Calculated properties

Calculations on Ni on Zr's site in monoclinic ZrO2 (P21/c) (charge +2, spin 1, about C1 symmetry, nucleus: O with 1 Ni at 1.92 Å and 2 Zr at 2.38 to 2.55 Å, with the most spin) with DFT-HSE06 (remark: a lower, rearranged state exists) yield a net p-electron spin within the atom's projector augmented-wave sphere of 0.772 electrons.
Calculations on the $\mathrm{C_{i}}$-$\mathrm{V_{Li}}$ associate in Al$_3$Li (Pm-3m) with RPBE (remark: not checked against measurements; may not be converged with the cell's size; probably only metastable against splitting into two defects) yield a ΔE$_f$ relative to the most stable C site (Al-rich limit set by E$_f$ = 0 for a native defect) of 0.61 eV, a ΔE$_f$ relative to the most stable C site (Li-rich limit set by E$_f$ = 0 for a native defect) of 0.94 eV and a formation energy relative to the most stable C site, at the midpoint of the chemical potential range of 0.78 eV.
Calculations on Mo(C$_6$H$_6$)$_2$/SiCl$_4$/H$_2$ thermal ALD of MoSi$_2$ on Mo/Si-terminated tetragonal MoSi$_2$(110) (doses: 10 Pa for 2 s then 100 Pa for 10 s then 100 Pa for 10 s, with 5 s purges) with a mean-field microkinetic model on r2SCAN+rVV10//rev-vdW-DF2 (worse than guessing on published processes) (remark: this model missed its lab check; the model has no sink for the precursor's carbon, so any that stays limits growth; self-limited growth, off the film's composition) yield a net Mo growth per cycle at 300 °C of 1.4 atoms/nm² and a net Si growth per cycle at 300 °C of 0.61 atoms/nm².
Calculations on a shorted thin-film capacitor of wurtzite-structured Al$_{0.67}$Sc$_{0.33}$N(0001) with Ti-terminated TiN(111) as top and bottom electrodes (8 cation planes thick, ordered alloy with zigzag chains of the rarer cation, rock-salt TiN strained to fit the film, abrupt single-domain model, with Sc in place of all the outermost cations at its top interface, polarized toward the top interface) with HSE06 band edges on the r2SCAN+rVV10 line-up (remark: this method missed its lab check; the electrode is strained by up to 5.6%) yield an electron injection barrier at the electrode from which the polarization points away of 0.90 eV, a Schottky barrier for electrons Φ$_{Bn}$ (P toward the contact) of 1.80 eV, a hole Schottky barrier height with polarization pointing away from the interface of 3.31 eV and a p-type SBH (polarization into the interface) of 2.41 eV.
Calculations on the $\mathrm{V_{Se}}$-$\mathrm{H_{i}}$ associate in 2H-tungsten(IV) selenide (2H polytype, at the measured lattice, charge 0, Cs symmetry, local vibrational mode: the highest of 3) with DFT-HSE06 yield a harmonic frequency ω of 1215 1/cm.
Calculations on a 3-atom W cluster on α-cristobalite SiO2(101) with 2.4 OSiMe3 and 2.4 OH per nm² with r2SCAN+rVV10 (remark: this method missed its lab check; reactions weren't searched for, so a lower one may exist) yield a ΔE (surface-bond-breaking vs lowest-energy intact configuration) of -3.82 eV.
Calculations on the reaction Si-N + HCl → Si-Cl + H-N of one molecule with one Si-N bond in Hf$_2$Si$_2$O$_5$N$_2$ in non-crystalline form (lowest found in a search over such bonds) with r2SCAN on r2SCAN+rVV10 geometries (remark: barely checked against measurements; a learned potential made the glass; probably about 0.2 eV too low, to judge by coupled cluster on molecules; the search is unsure in glasses with a metal; the molecule may have easier ways to react; the attacked bond doesn't fully break) yield an E(TS) − E(free molecule) − E(empty glass) of 1.13 eV.
With LAK on r2SCAN geometries, we obtain for an O atom (bonded to 4 In at 2.11 to 2.35 Å) in amorphous In-Ga-Zn oxide (In:Ga:Zn = 10:1:1) (defect-free, quenched sample 6) (remark: such values missed their lab check; a learned potential made the glass) a C_Q (e²qQ/h) of ¹⁷O of 3.12 MHz.
With CCSD(T)//ωB97X-D3(BJ), we obtain for the bimolecular gas-phase exchange MoO$_2$Cl$_2$ + BBr$_3$ → MoO$_2$BrCl + BBr$_2$Cl (remark: not checked against measurements; its basis overbinds saddles with such heavy atoms, so the barrier is probably too low) an enthalpy change at 298 K from the separated reactants to the singlet activated complex of step 2 of 2 of 14.0 kJ/mol.
Calculations on the aqueous reaction HF + H16GeOSi9 (SMILES [OH][Ge]12[SiH2][SiH]3[SiH2][SiH]([SiH2][SiH]([SiH2]3)[SiH2]1)[SiH2]2) → H17FGeOSi9 (SMILES [OH][Ge]1([F])[SiH2][SiH]2[SiH2][SiH]([SiH3])[SiH2][SiH]([SiH2]2)[SiH2]1) (undissociated molecules at 1 mol/L in pure water, no explicit solvent) with PBE0-D3(BJ)/SMD//B3LYP-D4 (remark: checked against only a few measurements; the continuum hydrates HF too weakly) yield a free-energy change ΔG from reactants to products at 25 °C of 0.3 kJ/mol.
Calculations on the O-site F dopant in a-InGaZnO$_4$ (3 K/ps quench) (at an O site originally bonded to Ga at 1.88 Å, Zn at 2.02 Å, Zn at 2.10 Å, In at 2.29 Å) with HSE06 (relaxed in HSE06) (remark: a learned potential made the glass; not checked against measurements; one site in one model) yield a Fermi level, counted upwards from the conduction band minimum, at which the ion takes two electrons and parts into a neutral O vacancy and a distant ion (charge +1) of 0.84 eV.
With optB88-vdW//rev-vdW-DF2, we obtain for the HN(CH$_3$)$_2$–ScSi(010) adsorption system (scandium/silicon surface termination, Miller indices in the c < a < b setting) (remark: the same calculation in rev-vdW-DF2 missed its lab check) an E$_{ads}$ (negative if bound) of -1.24 eV and a formation energy referenced to gas-phase CH$_4$, NH$_3$ and H$_2$ of 0.63 eV.
With PBE0-D3(BJ)/SMD//B3LYP-D4 with 12 explicit outer waters, we obtain for the reaction of [Ce(H$_2$O)$_8$]³⁺ with CHO$_2$⁻ in water to give [Ce(CHO$_2$)(H$_2$O)$_7$]²⁺ and H$_2$O (ligand, in any protonation state: formate) (remark: the same calculation in ωB97M-V/SMD missed its lab check; the method's mean absolute error on like measurements is 3.3 log units) a log stability constant (log₁₀ K) at 25 °C of 2.1.
With ωB97M-V//ωB97X-D3(BJ), we obtain for the gas-phase dissociation Te(OH)(OtBu)⁻ → Te(OtBu) + OH⁻ (remark: not checked against measurements) a dissociation energy at 0 K of 2.19 eV.
Calculations on adsorbed Cl on CH$_2$CHCH$_2$-precovered (2.9 nm⁻²) Ni-terminated δ-Ni$_2$Si(100) (cell axes ordered b < a < c) (1.05 nm² cell) with rev-vdW-DF2 yield a shortest Cl–Ni bond length between adsorbate and surface of 2.30 Å and a shortest Cl–Si bond length between adsorbate and surface of 2.36 Å.
With r2SCAN+rVV10 on rescaled rev-vdW-DF2 geometries, we obtain for inward diffusion of O at the Si-terminated Mo3Si(110) surface (the most weakly bound atom of an adsorbed layer of 10.3 O atoms/nm² (7 per cell), with the others left on the surface, from its most stable site on the surface to that up to 2.15 Å deep) (remark: not checked against measurements) an overall energy barrier without zero-point correction of 2.29 eV.